Computed values

SrAuAg2 in R3m, (11-20) surface, 4.7 Å film | GGA-PBEsol | specific surface energy: 0.81 J m⁻²
WN in Pm-3m, (110) surface, 3.9 Å film | GGA-PBEsol | specific surface energy: 3.99 J m⁻²
Pb₃SnSe₄ (1 1 0) surface in P4/mmm, tetragonal, t_film = 9.1 Å | HISS | theoretical VBM–CBM gap: 0.99 eV
hexagonal perovskite Ba₅Ta₄O₁₅ | HSE | theoretical maximum gap around the Fermi energy: 4.650 eV | theoretical occupied-unoccupied gap: 4.650 eV [observed: band gap 3.9 eV (layered perovskite type, powder)]
Pb₄SSe₂Te in P1̄, triclinic, neutral S monovacancy, supercell size: 32 atoms | r²SCAN | mean outward NN displacement Δr around the defect: -0.007 angstrom | largest host-atom relaxation distance: 0.071 angstrom
NbRuP in Pnma, (001) surface, 7.1 Å film | r2SCAN+D3(BJ)-ATM | density of states within about 0.2 eV of the Fermi energy: 0.748 states/eV per atom
ordered GaP₀.₈₇₅As₀.₁₂₅ in P1, triclinic, neutral Ga monovacancy (site 2 of 8), 32-atom cell, chemical potentials of the pure elements | r2SCAN+D4 (remark: doubtful: it includes the strain energy of another functional's geometry) | ΔEf: 4.79 eV
Sc₆Se₂S₃ in C2/m, monoclinic | PET-MAD-S 1.6 (machine-learned potential) | lowest optical-branch frequency at the BZ center (negative for an imaginary mode): 109.0 cm⁻¹
Ru₃PtNi₂ (1 0 0) surface in Pmma, orthorhombic, t_film = 7.4 Å | r²SCAN | specific surface energy: 2.61 J m⁻²
Rb₃K₂AgSb₂ (112̄0) surface in R3̄m, rhombohedral, t_film = 9.1 Å | MACE-MPA-0 (machine-learned potential) | specific surface energy: 0.26 J m⁻²
Al3GaSe4TeS in Pm | r²SCAN | electron effective mass: 0.42 m_0
Sc₂HfIr₃ (1 1 0) surface in P4/mmm, tetragonal, t_film = 6.6 Å | vdW-DF-cx | WF: 3.89 eV